Computed values

| formula | symmetry | system | functional | remark | surface energy [J/m²] |
|---|---|---|---|---|---|
| BaSeF | C2/m | (10-1) facet | r2SCAN+rVV10 | - | 0.60 |
| ReCoBe | Imma | (112) facet | r2SCAN | - | 3.23 |
| CsCl-type CoBe | - | (100) facet | r2SCAN | - | 2.35 |
| Li5TiAs3 | C2/c | (100) surface | r2SCAN | - | 0.44 |
| orthorhombic CaHfO3 | - | (121) facet | r2SCAN | - | 1.48 |
| NiPdSi2 | Pmc21 | (110) facet, no spin | r2SCAN | - | 1.41 |
| FeSi-type RuSi | P213 | (210) facet | r2SCAN | - | 2.46 |
| Mg3Te2Se | Cc | (010) facet | r2SCAN | - | 0.42 |
| TiGa2 | I41/amd | (118) facet | r2SCAN | - | 1.36 |
| TiMnFe4 | P-3m1 | (10-11) facet | r2SCAN | - | 2.11 |
| ZnMnS2 | P3m1 | (10-10) facet | r2SCAN | - | 0.54 |
| Ti5VC6 | C2/m | (131) facet | r2SCAN | - | 1.63 |
| MnNi4 | Cmmm | (100) facet | r2SCAN | - | 2.55 |
| Hf4GaN2 | P63/mmc | (10-10) facet | r2SCAN | - | 1.86 |
| Ti2Cu3 | I4/mmm | (107) facet | r2SCAN | - | 1.99 |
| MgCdGe2P4 | I-4 | (001) facet | r2SCAN | may be polar | 0.93 |